Calculated properties

[GGA-PBEsol] orthorhombic Hf2Pd2SiGe3 (space group Amm2): volume per atom = 17 Å³/atom
[GGA-PBEsol] orthorhombic IrCo3Ni (space group Imm2), (010)-plane biaxial strain: -2%: magnetization M = 0.0 μ_B/atom
[rev-vdW-DF2] monoclinic H4MnO2F2 (space group C2/m): magnetization M = 0.6 μ_B/atom
[SevenNet-l3i5 (machine-learned potential)] triclinic HfTiMo2O10 (space group P-1), [001] axis strained uniaxially by +2.4%: elastic strain energy = 5.907 meV atom⁻¹, uniaxial tensile stress (negative in compression) = 4.794 GPa
[rVV10] monoclinic HfZr2S2Te3Se (space group Cm), Cm-type order, 38% pairs of dissimilar atoms: volume per atom = 28 Å³/atom
[r²SCAN] BaAl2ZrO6 (space group P4/mmm): orientationally averaged effective hole mass (harmonic average) = 1.873 m_e
[HSE] hexagonal Ti2VRuN4 (space group P-6m2), at the lattice parameters of Ti2ZrRuN4: theoretical band gap = 0.0 eV
[r²SCAN] Nb5Se4 (space group I4/m): formation energy from the elements = -0.8 eV per atom